Simulation summary

We ran r2SCAN with spin–orbit coupling on In2CuAgTe2Se2 (C2, No. 5) and found that its spin splitting ΔEVB is 0.00 meV, its valence-band linear Rashba/Dresselhaus spin-splitting coefficient is 0.52 eV Å, its SOC-induced conduction-band spin splitting is 0.00 meV and its conduction-band spin-splitting coefficient α is 0.54 eV Å.
We ran r2SCAN with spin–orbit coupling on calcium pyroniobate (Ca2Nb2O7) (P-1, No. 2) and found that its spin splitting ΔEVB is 0.00 meV, its valence-band linear Rashba/Dresselhaus spin-splitting coefficient is 0.00 eV Å, its SOC-induced conduction-band spin splitting is 0.00 meV and its conduction-band spin-splitting coefficient α is 0.00 eV Å.
When ScSeCl (P42/mmc, No. 131) is calculated with r2SCAN with spin–orbit coupling, the spin splitting ΔEVB is 0.00 meV, the valence-band linear Rashba/Dresselhaus spin-splitting coefficient is 0.00 eV Å, the SOC-induced conduction-band spin splitting is 0.00 meV and the conduction-band spin-splitting coefficient α is 0.00 eV Å.
We ran r2SCAN with spin–orbit coupling on Al2Ba2CsF11 (I4/mmm, No. 139) and found that its spin splitting ΔEVB is 0.00 meV, its valence-band linear Rashba/Dresselhaus spin-splitting coefficient is 0.00 eV Å, its SOC-induced conduction-band spin splitting is 0.00 meV and its conduction-band spin-splitting coefficient α is 0.00 eV Å.